First-principles data

1. SrCaGa4 (space group F-43m, #216): PET-OMAD-S (machine-learned potential) formation enthalpy -0.46 eV atom⁻¹
2. VMoC (space group P3m1, #156): SOGGA11 formation enthalpy -0.50 eV atom⁻¹
3. IrNiO4 (space group P2/c, #13): GGA-PBEsol (remark: doubtful) formation enthalpy -0.81 eV atom⁻¹
4. IrGeP (space group Pmn21): optB86b-vdW (remark: doubtful: it includes the strain energy of another functional's geometry) formation enthalpy -0.49 eV atom⁻¹
5. PdNi2Si4 (space group R-3m): vdW-DF-cx (remark: doubtful: it includes the strain energy of another functional's geometry) formation enthalpy -0.43 eV atom⁻¹
6. Y3AsS2 (space group P-3m1): DFT-LDA (remark: doubtful: it includes the strain energy of another functional's geometry) formation enthalpy -2.07 eV atom⁻¹
7. HgZnCd2S4 (space group Amm2, #38): PET-MAD-S 1.6+D3(BJ) (machine-learned potential) formation enthalpy -0.74 eV atom⁻¹
8. RbKCd2As2 (space group P-3m1, #164): MACE-MPA-0 (machine-learned potential) formation enthalpy -0.40 eV atom⁻¹
9. Cs2MgBrCl3 (space group Immm, #71): GGA-PBEsol formation enthalpy -1.97 eV atom⁻¹
10. Mo2VReS8 (space group Imm2, #44): MACE-MPA-0 (machine-learned potential) (remark: doubtful: it includes the strain energy of another functional's geometry) formation enthalpy -0.74 eV atom⁻¹
11. OsGa2 (space group Fddd): PET-MAD-S 1.6 (machine-learned potential) formation enthalpy -0.21 eV atom⁻¹
12. Pt2AgGa2 (space group P4/mbm, #127): HSE06 hybrid DFT (remark: doubtful: it includes the strain energy of another functional's geometry) formation enthalpy -0.63 eV atom⁻¹